Compound	Symmetry	Case	Method	Remark	Result
In-Ga-O in the amorphous phase (In:Ga at. ratio 2:1)	-	Ga atom (bonded to 5 O; 3.91 Å from the defect) at an O vacancy (charge 0; the missing O was bonded to 2 In and 1 Ga; nearest metals Ga at 1.5 Å, In at 1.9 Å, In at 2.4 Å, In at 3.2 Å and Ga at 3.3 Å)	LAK on r²SCAN geometries	such values missed their lab check; a learned potential made the glass	C_Q(⁷¹Ga) 9.4 MHz
Ga-Zn-O in the amorphous phase (Ga:Zn at. ratio 1:2)	-	O atom (bonded to 1 Ga and 3 Zn; 3.20 Å from the defect) at interstitial H (charge -1; as H on metal; nearest metals Zn at 1.6 Å, Zn at 1.7 Å, Ga at 2.7 Å, Zn at 3.0 Å and Ga at 3.5 Å)	LAK on r²SCAN geometries	such values missed their lab check; a learned potential made the glass; usually not the lowest form at this charge; includes a lasting rearrangement of the glass	¹⁷O quadrupolar coupling constant C_Q 2.55 MHz
TiN(111) with NH adsorbed at 100% of the lattice positions that the next N atoms would occupy	-	N atom (in C4H13N2Si; bonded to 2 C and Si; accepting an H bond from N; one of 2 alike) of the adsorbed product of the step N-H* + SiH(NMe2)3 → N-SiH(NMe2)2* + HNMe2, θ = 1.08 nm⁻²	r²SCAN ΔSCF on r²SCAN+rVV10 geometries	not checked against measurements; an idealized termination; the product may have lower forms; the hole is probably overscreened in this small cell	N 1s CLS (ref.: N bonded to 2 C and Si in SiH(NMe2)3 gas, WF of adsorbate-free surface added) -1.75 eV; final-state (screening) part of the N 1s shift (relative to N bonded to 2 C and Si in gaseous SiH(NMe2)3, after adding the adsorbate-free surface's work function) -1.37 eV
amorphous In-Ga oxide (In:Ga = 1:5)	-	Ga atom (bonded to 5 O; 3.62 Å from the defect) at an O vacancy holding two H (charge 0; as two H on metals; the missing O was bonded to 3 Ga; nearest metals Ga at 2.0 Å, Ga at 2.1 Å, Ga at 2.5 Å, Ga at 3.4 Å and In at 3.5 Å)	r²SCAN	such values missed their lab check; a learned potential made the glass	C_Q(⁷¹Ga) 13.5 MHz; η_Q 0.39
bare 4H-SiC(11-20)	-	C atom (in C2H5O; bonded to 3 H and C) of reacted EtOH (split into C2H5O (on Si) and H (on C)), coverage 0.93 per nm²	r²SCAN on r²SCAN+rVV10 geometries	other products may be lower	ground-state QTAIM charge of C 0.07 e; q_Bader(C) with the core hole (hole charge included) -1.08 e; screening electrons gained by the adsorbate with the core hole (Bader count, which overstates charge transfer) 0.11
an O vacancy in amorphous In-Ga-Mg oxide (In:Ga:Mg = 1:1:1)	-	mean over sites	HISS	a learned potential made the glass; leaves out levels buried in the valence band, so may be too shallow	filled Kohn-Sham defect level relative to the conduction band minimum, charge 0 -2.19 eV
w-aluminum nitride	-	pair made of B substituting for Al and Y substituting for Al, charge 0, atom: B with 3 N at 1.47 to 1.55 Å, part of the defect	PBEsol ΔSCF on r²SCAN geometries	such values missed their lab check, which had only other elements	ΔE_B(B 1s) relative to B_Al (q = 0) -0.28 eV
the aqueous cleavage of the Si-Si bond of SiH(SiH3)2-SiH3 (a cluster model of silicon) by water	-	1 further explicit water, in pure water, direct path with no adduct	ωB97M-V/C-PCM//B3LYP-D4	this method missed its lab check; a structure keeps a stray imaginary mode	Gibbs energy of the transition state relative to the separated reactants (Si-O forming, Si-Si breaking and H transfer, 25 °C) 166.1 kJ/mol
Ga-Zn-O in the amorphous phase (Ga:Zn at. ratio 1:5)	-	O atom (of a hydroxyl; neighbours Zn at 1.92 Å (which has 4 O), Zn at 2.08 Å (5 O), Zn at 2.09 Å (4 O); H at 1.003 Å; 1.0 Å from the defect) at interstitial H (charge +1; as a hydroxyl; nearest metals Zn at 2.5 Å, Zn at 2.6 Å, Zn at 2.6 Å, Zn at 2.7 Å and Zn at 2.7 Å)	LAK with a full core hole on r²SCAN geometries	such values missed their lab check; a learned potential made the glass; includes a lasting rearrangement of the glass	O K-edge XAS onset shift vs. the same atom in the defect-free structure 1.82 eV; centre-of-gravity shift of the O K-edge absorption spectrum with respect to the same atom in the defect-free cell 0.94 eV
freestanding (001)-oriented ZrO₂ thin film 6 cation layers thick, cut from the ferroelectric orthorhombic Pca2_1 phase	-	bulk P ∥ c, 1×2 cell, 1 × [F⁻(ads) on the +P face, substitutional F_O on the −P face] per 53 Å² cell	r²SCAN+rVV10	not checked against measurements; includes the effect of the field from its faces' net charge; rough, as the bare film leaves this phase	reaction energy per pair of surface charges added to the bare film, consuming HF and releasing H₂O (negative = favorable) -0.969 eV
amorphous SiO₂ with 4.1 OH/nm²	-	band of the Si-O stretch of OH bonded to Hf and Si (one mode per cell) at the reacting site before the step O-H* + O-HfBr3* → (O)2HfBr2* + HBr (earlier: HfBr4 binds at O-H and loses Br as HBr), cell area 1.5 nm²	rev-vdW-DF2	one small patch, and a learned potential made the glass	bond length averaged over the stretching bonds 1.688 angstrom
elementary step RuF₅* → RuF₄* + F* at the Al/Ru-terminated (110) surface of RuAl	-	-	RPBE//rev-vdW-DF2	this method puts whole depositions too far uphill	reaction energy at infinite separation of the adsorbed species -0.89 eV
clean W(110)	-	surface W atom (bonded to H and 10 W, and to C of the adsorbate; level with the adsorbate-free surface's top heavy atom; one of 2 alike) beside intact adsorbed tricarbonyl(1,3-cyclohexadiene)ruthenium, θ = 0.88 nm⁻²	r²SCAN+rVV10	partly dissociated, with a bond stretched by over 18%	d_W-H 1.95 angstrom; length of the shortest tungsten–tungsten bond 2.65 angstrom; longest W-W bond distance 3.17 angstrom; surface–adsorbate W–C bond length 2.32 angstrom
reaction TiF4* → TiF3* + F* on Al-terminated γ-TiAl(110) precovered with 8.8 CH3 per nm²	-	surface cell area 1.37 nm²	harmonic transition-state theory on r²SCAN+rVV10//rev-vdW-DF2	the same calculation in rev-vdW-DF2 missed its lab check on clean surfaces' barriers; the layer has a lower arrangement that the search missed; the barrier may be too high, as the path starts above the reactants' lowest state; the surface itself rearranges; the layer rearranges into a higher form than its reference, and a lower one may exist; the search may have missed a lower arrangement of the layer; may include a further rebuilding of the surface; the layer is metastable; any barrier to entering the layer is left out; the slab's lower magnetic state isn't used; may be too fast, as any rise to the separated fragments isn't counted	common logarithm of the reaction probability per surface collision from the gas phase at 300 °C, layer blocking not included 0.0
amorphous Ta₂O₅ with a surface OH density of 4.7 nm⁻²	-	etch step *Ta + *OH + HF(g) → *Ta-F + H2O(g) (HF turning OH into H2O), initial-state d(Ta–O) = 1.90, 1.90, 1.90, 2.04, 2.09, 2.10 Å, 1.27 nm² surface cell	r²SCAN+rVV10	one patch of a glass that a learned potential made; the surface is metastable, as it has a lower form	change in zero-point energy from isolated reactants to isolated products 0.07 eV
In-Ga-O in the amorphous phase (In:Ga at. ratio 3:1)	-	O atom (of those within 4 Å) whose 1s level changes most at an O vacancy holding two H (charge 0)	r²SCAN ΔSCF	not checked against measurements; a learned potential made the glass	O 1s XPS binding-energy shift from the element's mean in the defect-free film (8-site average) -0.24 eV; minimum ΔE_B(O 1s) over 8 sites, referenced to the mean for O in the defect-free film -0.58 eV; maximum ΔE_B(O 1s) over 8 sites, referenced to the mean for O in the defect-free film 0.23 eV; 1σ spread of the O 1s core-level binding-energy shift over 8 sites 0.27 eV
product complex of the gas-phase ligand exchange Ir(acac)(cod) + AlCl3 → Ir(cod)Cl + Al(acac)Cl2	-	singlet; acac: acetylacetonate, cod: 1,5-cyclooctadiene	ωB97X-D3(BJ)	-	d(Ir–O) for the bond broken by the reaction 3.42 angstrom; Mayer bond order of the Ir–O bond broken in the reaction 0.00; d(Al–Cl) for the bond broken by the reaction 2.38 angstrom; Mayer bond order of the Al–Cl bond broken in the reaction 0.59; separation of the iridium and chlorine atoms between which the reaction forms a bond 2.36 angstrom; Mayer bond order of the new Ir–Cl bond made by the reaction 0.54
a-InGaZnO₄ (cooling rate 270 K/ps)	-	O atom (neighbours Zn at 1.96 Å (which has 4 O), In at 2.10 Å (6 O), Zn at 2.14 Å (4 O), In at 2.20 Å (6 O)), defect-free, melt-quenched sample 6, broadened by 1 eV, energy scale aligned to the experimental peak of ZnO	r²SCAN with a full core hole	such values missed their lab check; a learned potential made the glass	oxygen K-edge XAS onset (0.25 Mb cross-section threshold) 531.92 eV; spectral centroid E_c of the oxygen K-edge absorption in the range 528 to 548 eV 538.24 eV; energy of the 1st of 2 peaks in the oxygen K-edge X-ray absorption spectrum 534.1 eV; energy of the 2nd of 2 peaks in the O K-edge XANES 537.7 eV
Al(CH3CH(CH2)CH3)3 adsorbed on Al-terminated θ-CuAl2(001) precovered with 1.6 hfac per nm²	-	1.83 nm² cell, hfac: hexafluoroacetylacetonate	r²SCAN+rVV10//rev-vdW-DF2	the same calculation in rev-vdW-DF2 missed its lab check on clean surfaces; the surface itself rearranges; it may split as it lands	binding energy to the surface (negative if bound) -0.97 eV
amorphous HfAl2O5	-	one triplet O2 molecule, at one cell's lowest site, centred 2.19 Å from the nearest atom of the undisturbed glass, closest contact O to O 2.51 Å	rev-vdW-DF2 on r²SCAN+rVV10 geometries	not checked against measurements; a learned potential made the glass; the search can miss sites where the gas takes an electron or reacts	energy of solution from the gas phase (negative if energetically favourable) 0.75 eV
cubic diamond (carbon)	-	pair made of a substitutional Al atom and a substitutional Ge atom, most stable configuration of each charge state	DD-r²SCAN	the pair may not be bound	lowest of the three principal elastic dipole components, charge -1, Fermi level pinned to the VBM (positive = lattice dilation) 52.8 eV; intermediate principal component of the defect elastic dipole in charge state -1, Fermi energy at the valence-band maximum, positive for a defect that expands the host 65.4 eV; largest elastic dipole eigenvalue at charge -1, Fermi energy at the valence-band maximum (positive if the lattice expands) 65.4 eV
In-Ga-Zn oxide (amorphous, 3:2:1 metal atomic ratio)	-	Ga atom (bonded to 5 O; 3.48 Å from the defect) at an O vacancy with one H 2.3 Å away (charge -1; as H on metal; the missing O was bonded to 2 In and 2 Ga; the metals nearest to the vacant site are In at 1.8 Å, Ga at 2.2 Å, In at 2.4 Å, Ga at 2.4 Å and In at 2.8 Å)	HSE06 on r²SCAN geometries	such values missed their lab check; a learned potential made the glass; metals trap two of the electrons, and in HSE06 such forms are almost never as stable as charge +1; the sign means little, as η is near 1	C_Q(⁷¹Ga) -20.7 MHz
cubic InAl₃P₄	P-43m	Ru substituting for In, atomically ordered alloy	r²SCAN with HSE06 band edges	a charge may not be stable	lowest stable charge state -2 e
cubic purple gold	Fm-3m	Co dissolved, chemical-potential range limited by precipitation of the pure elements or by vacancies forming spontaneously, without other compounds as competing phases	PBEsol on r²SCAN geometries	the same calculation in r2SCAN missed its lab check	Q (V_Al mechanism, equilibrium, Au-rich, from the most stable site) 2.82 eV; Q (V_Al mechanism, equilibrium, Al-rich, from the most stable site) 5.53 eV